Calculated properties

Q: What does DFT (r2SCAN) give for interstitial N in PtAl2 (space group Fm-3m) (another low site, N next to 4 Al, host Pt displaced off the lattice sites, 0.94 Å from the nearest ideal Pt site) (remark: not checked against measurements; the lowest interstitial has a host atom off its site, which may take a high barrier to reach)?
A: The ΔE vs. r2SCAN ground-state site (N coordinated by 4 Al, off-site host Pt), excl. ZPE is 0.11 eV.

Task: estimate the r2SCAN with half a core hole result for an O atom (neighbours Ga at 1.99 Å (which has 5 O), Ga at 2.02 Å (5 O), Zn at 2.12 Å (4 O), In at 2.25 Å (6 O)) in a-In–Ga–Zn–O with cation ratio In:Ga:Zn = 3:1:2 (defect-free, melt-quenched sample 7, broadened by 1 eV, energy scale aligned to the experimental peak of ZnO) (remark: not checked against measurements; a learned potential made the glass).
Answer: σ_peak (O K-edge absorption, 1st of 4 peaks) 1.08 Mb, peak absorption cross section at the oxygen K edge (2nd peak out of 4) 1.05 Mb, photoabsorption cross-section σ at the 3rd of 4 O K-edge peaks 0.88 Mb and O K-edge NEXAFS peak height (absolute cross section, 4th of 4 peaks) 0.56 Mb

Q: What does r2SCAN molecular dynamics give for the recoil ejection of GeBr from the surface of initially bare Ge(100), with buckled dimers (p(2×2)), then modified (added Br: 6.3 per nm²) (kick along the outward normal to the group GeBr as a whole, which has 3 Ge-Ge bonds to the surface and whose Ge lies 2.18 Å below the highest atom, 1.28 nm² cell at 0 K) (remark: this method missed its lab check on differences between elements' cohesive energies; the threshold for a recoil of one of its atoms alone could be quite different)?
A: The critical recoil energy is 6.84 eV and the minimum recoil energy for ejection over the removal energy at frozen geometry is 1.43.

Q: What does B2GP-PLYP-D3(BJ)//ωB97X-D3(BJ) give for the gas-phase dissociative electron attachment e⁻ + Ni(OH)(dmamp) → Ni(OH) + dmamp⁻ (dmamp: 1-dimethylamino-2-methyl-2-propoxo) (remark: not checked against measurements; spin-contaminated; an electronic state is unsure)?
A: The thermochemical threshold at 0 K is 3.03 eV.

Q: What does DFT (r2SCAN) give for the C_O–La_Hf complex in baddeleyite-type HfO2 (oxygen site having 4 hafnium neighbours, mean distance 2.20 Å, excess of spin-up over spin-down worth 0 μB at charge -1 and 1 μB at charge -2, charge -1 relaxed to a metastable form) (remark: a lower electronic state was found; such values missed their lab check)?
A: The Franck–Condon relaxation energy in charge state -1 after a vertical transition from charge state -2 is 0.76 eV, the Huang–Rhys factor in charge state -1, starting from the geometry of charge state -2 is 22, the effective vibrational energy ħΩ of the charge -1 state along the -1/-2 configuration coordinate is 26 meV, the Franck–Condon relaxation energy in charge state -2 after a vertical transition from charge state -1 is 0.79 eV, the Huang–Rhys factor in charge state -2, starting from the geometry of charge state -1 is 23 and the effective vibrational energy ħΩ of the charge -2 state along the -1/-2 configuration coordinate is 26 meV.

Task: estimate the r2SCAN+rVV10//rev-vdW-DF2 result for HI on Ir(111) with 1.9 preadsorbed MeCp ligands per nm² (supercell area of 1.61 nm²) (remark: the same calculation in rev-vdW-DF2 missed its lab check on clean surfaces; an adsorbed state may be short-lived; the clean surface was searched harder than the layer; the clean surface's cell may differ in width).
Answer: change in adsorption energy relative to the clean surface (positive = weaker binding) 0.24 eV

Task: estimate the r2SCAN+rVV10 result for the etch step (*N)(*O)2Si(NH2) + HF(g) → (*O)2SiF(NH2) + *NH (HF breaking the Si-N back bond, with a neighbouring group of the surface as the proton's relay) on amorphous Si2N2O with 1.7 NH2, 3.4 OH and 3.4 NH per nm² (at the Si that starts bonded to O at 1.63, O at 1.64, N at 1.71 and N at 1.72 Å, whose 1.72 Å bond breaks, 1.18 nm² cell) (remark: one patch of a glass that a learned potential made; one site of one small amorphous model; the saddle covers only part of the step; the surface is metastable, as it has a lower form).
Answer: zero-point energy term ΔZPE in the reaction barrier from the adsorbed state -0.11 eV and change in zero-point energy from the separated reactants to the transition state -0.02 eV

Task: estimate the r2SCAN+rVV10 on rescaled r2SCAN geometries result for a B_i center in Nb4N3 (space group I4/mmm) (B at the most stable site, with 6 Nb neighbors, α-rhombohedral boron reference) (remark: not checked against measurements).
Answer: solution energy E_sol excluding zero-point energy -0.75 eV

Task: estimate the harmonic transition-state theory on rev-vdW-DF2 result for the reaction SiH3N(CH3)2* → SiH2N(CH3)2* + H* on Si-terminated C54-TiSi2(111) precovered with 3.9 (Cp) per nm² (supercell area of 1.82 nm²) (remark: this method missed its lab check on clean surfaces' barriers; it may split as it lands; the layer has a lower arrangement that the search missed; getting through the layer probably has a higher barrier; may be too fast, as any rise to the separated fragments isn't counted).
Answer: log10 k_fwd (s⁻¹) at 200 °C 4.0, log10 k_fwd (s⁻¹) at 300 °C 5.0 and log10 k_fwd (s⁻¹) at 400 °C 5.8

Task: estimate the binary-encounter-Bethe (BEB) theory on G0W0 levels//ωB97X-D3(BJ) result for gaseous SiCl2(NEt2) (name: dichloro(diethylamido)silicon) (remark: not checked against measurements).
Answer: electron energy E_max at peak ionization cross section 70 eV

Q: What does r2SCAN+rVV10 give for the band of the antisymmetric C-H stretch of CH3 bonded to N (the higher in wavenumber of 2 such; 2 modes per cell) at the reacting site before the step O-H* + O-SiMe2(NMe2)* → (O)2SiMe2* + HNMe2 (earlier: SiMe2(NMe2)2 binds at O-H and loses NMe2 as HNMe2) on a-InGaZnO4 terminated by OH at an areal density of 6.9 nm⁻² (1.2 nm² surface cell) (remark: one small patch, and a learned potential made the glass)?
A: The ⟨d⟩ of the stretching bonds is 1.093 Å and the Cartesian force constant of the bonded pair projected onto the bond axis is 29.9 eV/Å².

Q: What does r2SCAN+rVV10 give for one Co adatom on strained Ag(111) (εxx = εyy = +3%)?
A: The d_min(adatom–Ag) at the lowest-energy adsorption site is 2.56 Å, the vertical adatom height in the most favourable adsorption site, referenced to the clean surface's outermost atom is 1.82 Å, the Bader charge at the most stable site is 0.19 e, the absolute Hirshfeld spin moment of the adatom at its most stable site is 2.16 μB and the E(hcp) − E(fcc) is 0.002 eV.